LaBi2Sb2 (Cmcm); optPBE-vdW (remark: doubtful: it includes the strain energy of another functional's geometry); formation energy: -0.4 eV per atom
Sc3InN4 (Pmmn); DFT-LDA (remark: doubtful: it includes the strain energy of another functional's geometry); formation energy: -2.0 eV per atom